First-principles data

crystal; space group; method; remark; alloy formation enthalpy from the R-3c parent compounds In2O3 and Ga2O3 [meV atom⁻¹]
GaInO3; R3c, rhombohedral; r2SCAN; doubtful: it includes the strain energy of another functional's geometry; 21.04